Simulation summary

DFT-r2SCAN run on wurtzite zinc monoxide (#186), Cu-for-Zn substitution adjacent to a Zn interstitial, charge +1 (remark: such values missed their lab check, which had only other elements) finished: Zn 2p EB(defective) − EB(pristine) in the initial-state picture for an atom 1.1 Å from the defect centre = 1.58 eV, Zn 2p binding-energy shift from the defect-free crystal in the initial-state approximation (average of 2 atoms 3.1 Å from the defect center) = 0.66 eV, Zn 2p EB(defective) − EB(pristine) in the initial-state picture for an atom 3.2 Å from the defect centre = 0.74 eV, Zn 2p EB(defective) − EB(pristine) in the initial-state picture for an atom 3.4 Å from the defect centre = 0.31 eV, initial-state Zn 2p core-level binding energy shift relative to the pristine crystal, averaged over 2 atoms at 3.5 Å from the defect center (lower value of 2 inequivalent site types at that distance) = 0.76 eV, initial-state Zn 2p core-level shift (CLS, binding-energy scale) from pristine bulk for one atom in the shell 3.5 Å from the defect center, higher in value of the shell's 2 site classes = 0.89 eV